Simulation summary

crystal; symmetry; case; theory; result
monoclinic Ga₆PSb₅; Pm, monoclinic; -; r2SCAN meta-GGA; mean density of states in a window of roughly ±0.4 eV centred on EF 0.035 states/eV per atom
monoclinic Cu₂HgSnSTe₃; Cm, monoclinic; cadmium-for-mercury substitution, 1 in 4; r2SCAN meta-GGA; mean density of states in a window of roughly ±0.4 eV centred on EF 0.127 states/eV per atom
B2 RuAl; -; gadolinium-for-ruthenium substitution, 12.5% Gd; r2SCAN meta-GGA; "mean density of states in a window of roughly ±0.4 eV centred on EF 0.455 states/eV per atom; spin polarization P close to the Fermi level 0.85 %; total spin magnetic moment of the cell 7.412 Bohr magnetons; maximum local spin moment 6.877 Bohr magnetons"
orthorhombic EuZn₂SiGe; Cmcm, orthorhombic; -; PBEsol+D3(BJ)+U; "mean density of states in a window of roughly ±0.4 eV centred on EF 0.292 states/eV per atom; spin polarization P close to the Fermi level 11.87 %; maximum local spin moment 6.720 Bohr magnetons"
CaYRhPd; F-43m; neutral Pd-on-Ca antisite, 32-atom cell; vdW-DF2; mean density of states in a window of roughly ±0.4 eV centred on EF 0.479 states/eV per atom
hexagonal CaCuAs; P6̄m2, hexagonal; neutral calcium vacancy defect, 24-atom cell; HSE06 hybrid DFT; mean density of states in a window of roughly ±0.4 eV centred on EF 0.208 states/eV per atom
ScRhAu2; P4/mmm; Lu substituting for Sc, 1 in 8; r2SCAN meta-GGA; mean density of states in a window of roughly ±0.4 eV centred on EF 0.164 states/eV per atom
trigonal AgCu₈In₃; P3m1, trigonal; neutral copper vacancy defect (site 2 of 4), 36-atom cell; DFT (PBEsol); mean density of states in a window of roughly ±0.4 eV centred on EF 0.319 states/eV per atom